Simulation summary

Within transition-state theory on r²SCAN+rVV10, the reaction N-H* + Ru(tmm)(CO)3 → N-Ru(CO)3(tmm·H)* (Ru(tmm)(CO)3 = tricarbonyl(trimethylenemethane)ruthenium) at a full inhibitor layer of pivalic acid (bound by tBuCOOH + NH2* → C5H9O2* + NH3; 3.4 per nm²) on a-Si3N4 surface bearing 4.3 NH2 groups and 4.3 NH groups per nm² (1.16 nm² supercell, gas pressure 10 Pa) (remark: not checked against measurements; from a constrained structure, not a true saddle; its edge-sharing tetrahedra may be unusually reactive; one patch of a glass that a learned potential made; the slab has a lower form; with estimated vibrations) is found to have a log10(A / s⁻¹) for the reaction from the adsorbed state at 250 °C of 13.2.
The reaction [C2H2O2]H* + RuO4 → [C2H2O2]ORuO2(OH)* at a full inhibitor layer of acetic acid (bound by AcOH + OH* → C2H3O2* + H2O; 0.7 per nm²) on methylated a-SiO2 slab modeling SiOCH, bearing 2.8 Si-CH3 groups and 1.4 OH groups per nm² (1.45 nm² supercell, gas pressure 10 Pa) was studied in transition-state theory on r²SCAN+rVV10 (remark: not checked against measurements; one patch of a glass that a learned potential made; the slab may have a lower form; with estimated vibrations), where its log10(A / s⁻¹) for the reaction from the adsorbed state at 250 °C equals 11.3 and its base-10 logarithm of the unimolecular rate constant from the adsorbed state in s⁻¹ at 250 °C equals -1.1.
The reaction MoO2(acac)2 → MoO2(acac)* + acac* (MoO2(acac)2 = bis(acetylacetonato)dioxomolybdenum) on clean W(110) surface (1.48 nm² supercell, gas pressure 10 Pa) was studied in transition-state theory on r²SCAN+rVV10 (remark: this method missed its lab check on sticking probabilities; a higher saddle may lie on the way; other bonds change too; the adsorbed molecule has a nearly broken bond; with estimated vibrations), where its log10(A / s⁻¹) for the reaction from the adsorbed state at 250 °C equals 12.0 and its base-10 logarithm of the unimolecular rate constant from the adsorbed state in s⁻¹ at 250 °C equals 4.9.
Within transition-state theory on r²SCAN+rVV10, the reaction EtSH → SEt* + H* (by S-H scission, with the H going to the surface's N; EtSH = ethanethiol) on TiN(100) (clean surface) (1.16 nm² supercell, gas pressure 10 Pa) (remark: this method missed its lab check on sticking probabilities; with estimated vibrations) is found to have a log10(A / s⁻¹) for the reaction from the adsorbed state at 250 °C of 13.0 and a base-10 logarithm of the unimolecular rate constant from the adsorbed state in s⁻¹ at 250 °C of 11.5.
The reaction [C11H19O2]* + Hf(NMe2)4 → NMe2* + [C11H19O2]Hf(NMe2)3* (Hf(NMe2)4 = tetrakis(dimethylamido)hafnium) at a full inhibitor layer of 2,2,6,6-tetramethyl-3,5-heptanedione (enol) (bound by Hthd → C11H19O2* + ½ H2; 1.9 per nm²) on clean Ru(0001) surface (1.57 nm² supercell, gas pressure 10 Pa) was studied in transition-state theory on r²SCAN+rVV10 (remark: not checked against measurements; from a constrained structure, not a true saddle; with estimated vibrations), where its log10(A / s⁻¹) for the reaction from the adsorbed state at 250 °C equals 8.6 and its base-10 logarithm of the unimolecular rate constant from the adsorbed state in s⁻¹ at 250 °C equals -20.1.